Calculated properties

| formula | system | method | remark | result |
|---|---|---|---|---|
| crystalline InGaZnO4 (R3m) at a substitutional Pb doping level of 3.1×10²¹/cm³ (Ga-site fraction 25%) | Ga and Zn on separate crystal planes, periodically arranged neutral dopants, cell fixed to the undoped r2SCAN one, spin-orbit interaction omitted | LAK on r2SCAN geometries | not checked against measurements; its carriers are neither clearly free nor bound | calculated mean energy of the majority-spin impurity band in the gap (above the valence band edge) 1.82 eV; calculated bottom of the majority-spin impurity band in the gap (above the valence band edge) 0.78 eV; calculated top of the majority-spin impurity band in the gap (above the valence band edge) 2.12 eV; filling of the majority-spin impurity band in the gap 87 %; share on Pb of the majority-spin impurity band in the gap 34 %; share on Pb's neighbors of the majority-spin impurity band in the gap 49 % |
| pristine (10-10) facet of β-phase Si3N4 | surface Si atom (bonded to 3 N, and to N of the adsorbate; 0.4 Å above the adsorbate-free surface's top heavy atom; one of 2 alike) beside intact adsorbed Hf(NMe2)4, adsorbate coverage of 0.76 per nm² | HSE06 ΔSCF on r2SCAN+rVV10 geometries | its lab check passed, but had no case like this; at best metastable, as a reacted form is lower; a bond of the surface opens | core-level Si 2p3/2 binding energy (from the vacuum level of the adsorbate-free surface, calibrated to one measured line) 108.05 eV; core-level Si 2p3/2 binding-energy shift (relative to the substrate's own line) 0.62 eV |
| inward diffusion of O at the Si-terminated tetragonal WSi2(112) surface | the most weakly bound atom of an adsorbed layer of 4.8 O atoms/nm² (4 per cell), with the others left on the surface, from its most stable site up to 2.15 Å deep to that 2.15 to 4.3 Å deep | r2SCAN+rVV10 on rescaled rev-vdW-DF2 geometries | not checked against measurements; a lower route may have been missed | overall barrier (without zero-point energy) 2.76 eV |
| InF3(01-12) | reaction In(PEt3)* + 3 F* → In vacancy + InF3(PEt3)(g) at a top In atom (originally bonded to 6 F), 1.17 nm² cell | HSE06-D3(BJ)//r2SCAN+rVV10 | not checked against measurements | desorption energy of the etch product 4.66 eV |